Calculated properties

r2SCAN+rVV10 run on a 5-atom Rh cluster on hydroxylated monoclinic HfO2(-111), with 2.3 terminal OH and 2.3 bridging OH per nm², lowest flat-lying form finished: minimum Rh–Rh distance within the cluster = 2.35 Å, d_min(O_surf) = 2.11 Å, q_B(cluster) = 0.20 e, total Hirshfeld spin moment of the cluster = 4.8 Bohr magnetons, E_adh (vs. isolated cluster at its as-adsorbed geometry, positive if bound) = 5.77 eV